Calculated properties

When gaseous Ni(MeCp)2 is calculated with ωB97M-V//PBE0-D3(BJ), the E(BS singlet) − E(triplet) is 42.9 kJ/mol.
When gaseous [MoEt5]2 is calculated with ωB97M-V//PBE0-D3(BJ) (remark: a ground state's spin is unsure), the E(BS singlet) − E(triplet) is 0.0 kJ/mol.